First-principles data

formula & symmetry & method & enthalpy of formation [eV/atom] & experimental value \\
\hline
FeSeS & No. 31 & r2SCAN meta-GGA & -0.39 & - \\
C7H8Br2 & P-1 & r2SCAN+rVV10 & -0.05 & - \\
RhSr$_2$H$_5$ & No. 107 & r2SCAN meta-GGA & -0.67 & - \\
NbAg$_3$O$_4$ & No. 15 & r2SCAN meta-GGA & -1.31 & - \\
Al$_2$ZnPt$_2$ & No. 127 & r2SCAN meta-GGA & -0.81 & - \\
C$_6$H$_5$FeO$_5$S & No. 15 & r2SCAN+rVV10 & -0.55 & - \\
TaRuOsAl & F-43m & r2SCAN meta-GGA & -0.75 & - \\
Al$_3$Ag$_4$ & No. 2 & r2SCAN meta-GGA & -0.02 & - \\
CsSnI3 & P4/mbm & r2SCAN+rVV10 & -1.05 & - \\
Ga$_2$Zn$_4$Sr & No. 65 & r2SCAN meta-GGA & -0.27 & - \\
β-K$_2$CO$_3$ & No. 15 & r2SCAN meta-GGA & -1.91 & K2CO3 (P21/c): formation enthalpy = -1151 kJ/mol (298 K) \\
IrRh$_2$Mg$_3$Y$_3$ & No. 189 & r2SCAN meta-GGA & -0.67 & - \\
NpLa$_3$Cs$_4$S$_8$ & No. 166 & r2SCAN+rVV10 & -2.13 & - \\
Zn$_3$CoY$_2$ & No. 8 & r2SCAN meta-GGA & -0.29 & - \\
BaPdP2 & Amm2 & r2SCAN+rVV10 & -0.88 & - \\
NiAs-type BiNi & - & r2SCAN meta-GGA & 0.02 & formation enthalpy = -7.8 kJ/mol \\
Cu$_3$Ca$_2$Ra$_2$Tl$_2$O$_{10}$ & No. 44 & r2SCAN+U & -1.78 & - \\
Ce$_2$PBr$_2$ & No. 164 & r2SCAN+rVV10 & -1.96 & - \\
Pr7BBr12 & R-3 & r2SCAN+rVV10 & -1.84 & - \\
Ni$_7$CoFe$_4$ & No. 2 & r2SCAN meta-GGA & -0.06 & - \\
In$_5$Ru$_2$Zr$_4$ & No. 10 & r2SCAN meta-GGA & -0.47 & - \\
Pd$_2$Ni$_2$VHf$_2$As$_4$ & No. 6 & r2SCAN meta-GGA & -0.71 & - \\
Sc2HfSe4 & C2/m & r2SCAN meta-GGA & -1.74 & - \\
Tm$_3$HoTl$_4$S$_8$ & No. 166 & r2SCAN+rVV10 & -1.74 & - \\